Calculated properties

trigonal GaAl2N3 (space group P3m1, trigonal), strained +1.5% in shear between [11-20] and [1-100]; r2SCAN meta-GGA (remark: doubtful); hole mass (harmonic mean over directions) 0.654 m_e
tetragonal La2Sb (space group I4/mmm, tetragonal), (001) plane strained biaxially by +0.8%; GGA-PBEsol; strain normal to the (001) plane -0.498 %
monoclinic In2PtBi2 (space group C2/c, monoclinic); GGA-PBE; volume 26.4 Å³/atom
zinc-blende GaN (space group F-43m), +1% biaxial strain in the (110) plane; GGA-PBE; mean electron effective mass 0.15 m_e; vs experiment: unstrained GaN (zincblende, F-43m): electron mass 0.15 m_e (band edge)
trigonal ordered Ga0.5Al0.5P (space group P3m1, trigonal), P3m1 ordered phase, 50% dissimilar pairs; RPBE; energy relative to the P3m1 order with 38% unlike pairs 0.370 meV/atom
O3-sodium chromite; PBE+U (remark: not the ground state); computed band gap 2.89 eV
monoclinic ordered Nb0.5Ta0.5W (space group P2/m, monoclinic), (001) in-plane biaxial strain of -2.4%, no out-of-plane cell relaxation; MS2; computed band gap 0.00 eV
Ga2SeS (space group P3m1); PBE+D3(BJ); density 4.496 g/cm³; mean distance to the nearest neighbour 2.419 Å; lattice constant a 3.696 Å; mean distance from the Ga site to its 4 nearest neighbours 2.429 Å
tetragonal Mn6RuPtC2 (space group P4/mmm, tetragonal); WC (remark: doubtful); density of states within about 0.2 eV of the Fermi level 0.661 states/eV per atom; spin polarisation near the Fermi level 10.00 %; largest spin moment on one atom 2.611 μB
LaBiAl2O6 (space group R32), -3% biaxial strain in the (0001) plane; CHGNet 0.3.0+D3(BJ) (machine-learned potential); energy relative to the unstrained cell 18.75 meV/atom; mean in-plane stress, positive in tension -10.18 GPa
monoclinic ZrWSe4 (space group P2/m, monoclinic); revPBE; density of states within about 0.2 eV of the Fermi level 0.536 states/eV per atom
TiSn2GeO8 (space group Cmm2); GGA-PBE; mean electron effective mass 0.90 m_e